| crystal | symmetry | case | theory | surface energy [J m⁻²] |
|---|---|---|---|---|
| tetragonal BaFeLaO4 | I4mm, no. 107 | (1 1 4) slab | r2SCAN+U | 1.05 |